Computed values

The Ru impurity on the (110) surface of cubic tungsten in Im-3m, no. 229 (unreconstructed, with the step along [1-11], on the vicinal (5 4 -1) surface with terraces 11.6 Å wide, one Ru per 8.2 Å of step, with Ru in place of a top-layer W atom at the step's foot) was studied in GGA-PBEsol, where its local magnetic moment on Ru equals 0.0 μB.